{"compound": "In2Ga2Al3N7", "space_group": "R3m", "system": "B substituting for Ga (site 1 of 2), 1 in 6", "method": "DFT (r2SCAN)", "lattice constant a [Å]": 3.204, "lattice constant c [Å]": 55.65, "mean distance from the doped site to its 4 nearest neighbours [Å]": 1.672, "change in volume per atom [%]": -2.661}